[PBE+D3(BJ)] MoSTe (space group R3m): mean electron effective mass = 0.56 electron masses
[PBEsol] lonsdaleite (carbon) (space group P6₃/mmc), P_C, 1 in 48: substitution energy = 5.92 eV